- α-cristobalite SiO2(101) with 2.4 OSiMe3 and 2.4 OH per nm², etch step (*O)Si(CH3)3 + HCl(g) + H2O(g) → (*O)SiCl(CH3)2 + CH4(g) + H2O(g) (HCl replacing CH3, with H2O as the proton's relay), 1.63 nm² cell: r2SCAN+rVV10 Bader charge of the reacting Si atom at the transition state 3.04 e, Bader charge of the reacting C atom at the transition state -0.78 e, Bader charge of the reacting Cl atom at the transition state -0.79 e, Bader charge of the reacting O atom at the transition state -1.19 e